Computed values

cubic BaF2(111) on monoclinic As2S3(010) | r2SCAN+rVV10 | work of separation: 0.265 J/m² | shortest distance across: 2.79 Å | interface dipole: -0.108 eV
cubic FeRh(100) on a monoclinic Ga2O3(100) substrate | r2SCAN+rVV10 with HSE06 band edges (remark: this method failed a lab check: a barrier's change between two metals on one substrate) | electron barrier: 0.0743 eV | hole barrier: 4.09 eV
hexagonal InGaO3(0001) on orthorhombic LaYO3(110) | r2SCAN+rVV10 with HSE06 band edges | valence offset (film less substrate): -1.09 eV | conduction offset (film less substrate): -4.15 eV
Na deposited on AlSb(110) | DFT (r2SCAN) | interface energy: -1.20 J/m²
cubic TaC(100) on tetragonal MoO2(001) | r2SCAN+rVV10 | work of separation: 1.75 J/m² | shortest distance across: 2.01 Å | contact potential: -0.885 eV
cubic LuMg(100) on cubic CaS(100) | r2SCAN+rVV10 (remark: this method failed a lab check: work of separation) | work of separation: 0.946 J/m²
orthorhombic Sr2Ge(100) on tetragonal CuGaS2(103) | r2SCAN+rVV10 | work of separation: 1.60 J/m² | shortest distance across: 2.25 Å | interface dipole: -3.06 eV
antiperovskite Mg3PN, (110) surface | DFT (r2SCAN) (remark: may be polar) | surface energy: 2.38 J/m²
Zr(0001) on a Sc2O3(110) (bixbyite type) substrate | r2SCAN+rVV10 with HSE06 band edges | electron barrier: 1.13 eV
graphite/ML GaSe | r2SCAN+rVV10 | unrelaxed work of separation: 0.280 J/m² | spacing: 3.48 Å | work function of the contact: 4.32 eV | change of vacuum level on adding the sheet: 0.224 eV
Fm-3m CsF(100) on Fm-3m NaBr(100), fit 2 | r2SCAN+rVV10 | work of separation: 0.215 J/m² | shortest distance across: 2.20 Å | interface dipole: -0.639 eV
TaOs4Al3 (space group No. 139) | DFT (r2SCAN) | work of adhesion to MgO(001) by r2SCAN: 2.35 J/m²
tetragonal RuO2(110) on cubic Mo(100) | r2SCAN+rVV10 | work of separation: 5.23 J/m² | shortest distance across: 2.01 Å | contact potential: 1.60 eV
ZrTiSi (space group No. 69) | DFT (r2SCAN) | density: 5.33 g/cm³ | energy above competing phases: 121 meV/atom | cohesive energy: 5.73 eV/atom | states at Fermi level: 0.53 per eV per atom
orthorhombic CuSe2(010) on tetragonal SnO2(101) | r2SCAN+rVV10 (remark: this method failed a lab check: work of separation) | work of separation: 0.491 J/m²
Fd-3m Ge(100) on Fd-3m C(100) | r2SCAN+rVV10 | shortest distance across: 1.95 Å
cubic ZnSe(110) on tetragonal AlInP2(100) [zincblende (110)] | r2SCAN+rVV10 with HSE06 band edges | valence offset (film less substrate): -0.358 eV | conduction offset (film less substrate): -0.204 eV
NiAs-type VTe | r2SCAN+rVV10 | formation energy: -0.63 eV per atom
HfWB3 (space group No. 63) | DFT (r2SCAN) | net magnetic moment: 0.00 μB per atom
Im-3m Mo(110) on P63/mmc Hf(0001) | r2SCAN+rVV10 | work of separation: 4.75 J/m² | shortest distance across: 2.61 Å | contact potential: -0.0121 eV
tetragonal ZrO2(001) on HfO2(010) [Pbca] | r2SCAN+rVV10 with HSE06 band edges | valence offset (film less substrate): -0.211 eV | conduction offset (film less substrate): -0.528 eV
LaGe on Ge(110) | r2SCAN with HSE06 band edges | electron barrier: 0.650 eV | hole barrier: 0.00294 eV
trigonal HfTe2(0001) on hexagonal CdBr2(0001) [4H polytype] | r2SCAN+rVV10 (remark: this method failed a lab check: work of separation) | work of separation: 0.250 J/m²
cubic PbTe(110) on tetragonal CdSiAs2(110) | r2SCAN+rVV10 with HSE06 band edges | valence offset (film less substrate): 0.141 eV | conduction offset (film less substrate): -0.927 eV
Fm-3m Pt(100) on Pm-3m TiRe(100) | r2SCAN+rVV10 | work of separation: 5.92 J/m² | shortest distance across: 2.50 Å | contact potential: 2.36 eV
cubic InTe(111) on cubic CdF2(111) | r2SCAN+rVV10 (remark: this method failed a lab check: work of separation) | work of separation: 0.596 J/m²
trigonal HfS2(0001) on monoclinic Nb2O5(001) | r2SCAN+rVV10 with HSE06 band edges | valence offset (film less substrate): 2.22 eV | conduction offset (film less substrate): -0.0416 eV
Cmcm YGe(010) on P-3m1 MgCl2(0001), fit 2 | r2SCAN+rVV10 (remark: this method failed a lab check: work of separation) | work of separation: 0.247 J/m²
hexagonal LaSeF(10-10) on cubic SiGe(110) | r2SCAN+rVV10 with HSE06 band edges | valence offset (film less substrate): -1.70 eV | conduction offset (film less substrate): -0.259 eV
P4/nmm PrOI(001) on P4/nmm Ba2OTe(001) | r2SCAN+rVV10 with HSE06 band edges (remark: 4f levels left out) | valence offset (film less substrate): -2.27 eV | conduction offset (film less substrate): -0.361 eV
Sn deposited on Si(111) | DFT (r2SCAN) | interface energy: 0.486 J/m²
Pd(110)/ML WSe2 | r2SCAN+rVV10 with HSE06 band edges (remark: this method failed a lab check: a barrier's change between two contacts, against spectra) | electron barrier: 1.06 eV | hole barrier: 0.687 eV